Simulation summary

compound; space group; system; functional; theoretical band gap [eV]
tetragonal AgCu5Zn4; No. 123; -; r2SCAN meta-GGA; 0.00
tetragonal TiPdNiAu(100) surface; No. 119; 5.8 Å film; DFT (PBEsol); 0.00
V2MoAu; -; (100) film, about 9 Å thick (on the ordered crystal's own axes); HSE06 hybrid DFT; 0.00
trigonal HgGaTeI; No. 156; isolated sheet, 2 layers; HSEsol; 1.62
monoclinic Ag2Al(010) surface; No. 8; 8.7 Å film; HSE06 hybrid DFT; 0.00
cubic K2NiF6(110) surface; No. 225; 8.6 Å film; r²SCAN+rVV10; 2.14
rhombohedral SrAg2Zn(11-20) surface; No. 166; 9.1 Å film; r2SCAN meta-GGA; 0.00
tetragonal BaYCo4P4; No. 123; -; PBEsol+SOC; 0.00
monoclinic CoPdNi(100) surface; No. 12; 21.3 Å film; HSE06 hybrid DFT; 0.00
tetragonal Sr2Sb(100) surface; No. 139; 9.9 Å film; r2SCAN meta-GGA; 0.00
tetragonal Cs2PdH4; No. 136; -; HSE06 hybrid DFT; 4.17
cubic MgIrRhAl(110) surface; No. 216; 6.4 Å film; HSE06 hybrid DFT; 0.00
tetragonal In2PbF4; No. 139; isolated sheet, 1 layer; DFT-LDA; 2.66
orthorhombic Sb2OS2(110) surface; No. 36; 7.4 Å film; HSE06 hybrid DFT; 2.94
trigonal RaAs2O6; No. 162; -; HISS+SOC; 6.03
tetragonal Ir5CuAl4; No. 123; -; HISS; 0.00